crystal  symmetry  method  remark  result
AlYB4  #55  DFT-r2SCAN  -  net magnetization 0.0 μB per atom
AlBe2U6  #191  DFT-r2SCAN  -  net magnetization 0.0 μB per atom
BiKSe2  #15  DFT-r2SCAN  -  net magnetization 0.0 μB per atom
VHPO4  #63  r²SCAN+U  -  maximum local magnetic moment 2.04 μ_B; μ_0M_s 0.00 T; E(lowest non-FM order) − E(FM) -489 meV per magnetic atom
BeNaH3  #62  DFT-r2SCAN  -  formation energy per atom -0.3 eV atom⁻¹
CoNa4O4  #114  DFT-PBE  -  formation energy per atom -1.3 eV atom⁻¹
caesium antimonide  #221  DFT-PBE  -  volume 110 Å^3/atom
AlNi4Mn2Mg  #123  DFT-r2SCAN  -  net magnetization 1.3 μB per atom
ScAgCs2F6  #225  PBE0  -  calculated direct gap E_g^dir 6.72 eV; density 4.75 g/cm3; energy relative to competing phases -26 meV atom⁻¹
rubidium iron molybdate  #164  DFT-HSE06  -  calculated bandgap energy 3.9 eV
RuCrCl6  #148  r²SCAN+U  the magnetic order is undecided  maximum local magnetic moment 2.75 μ_B; μ_0M_s 0.12 T; absolute value of the spin polarization at E_F 100 %; E(lowest non-FM order) − E(FM) 0.0 meV per magnetic atom
NH4VCl3  #147  r²SCAN+rVV10  -  net magnetization 0.0 μB per atom
LiC2O4BF4  #8  DFT-r2SCAN  -  volume 13 Å^3/atom
SiPNCl6  P1  r²SCAN+D4  -  density 1.98 g/cm3; energy relative to competing phases 61 meV atom⁻¹
Sc2RbF7  #65  DFT-r2SCAN  -  calculated bandgap energy 6.5 eV
BePt2PdCa2  #12  DFT-r2SCAN  -  formation energy per atom -0.8 eV atom⁻¹
Al3BC  P63/mmc  DFT-r2SCAN  -  net magnetization 0.0 μB per atom
magnesium fluoroborate  #4  DFT-r2SCAN  -  density 2.32 g/cm3; energy relative to competing phases -39 meV atom⁻¹; E_coh per atom 5.21 eV atom⁻¹
CrFe3Li4O8  #12  r²SCANh  -  E_g (r2SCANh) 2.41 eV; E_g,dir − E_g (r2SCANh) 0.18 eV
FeNd2BaO5  #140  r²SCAN+U  the crystal is unstable  decomposition energy per O2 released 6.22 eV per molecule
PbSb2Te4  #166  DFT-HSE06  -  calculated bandgap energy 0.8 eV
K4CuO4  Cm  DFT-r2SCAN  -  density 2.96 g/cm3; energy relative to competing phases 29 meV atom⁻¹; E_coh per atom 3.24 eV atom⁻¹
ytterbium dichloride  #136  DFT-r2SCAN  -  net magnetization 0.0 μB per atom
AlLiCs2Sb2  #72  r²SCAN+rVV10  -  density 4.41 g/cm3; energy relative to competing phases -51 meV atom⁻¹; E_coh per atom 2.76 eV atom⁻¹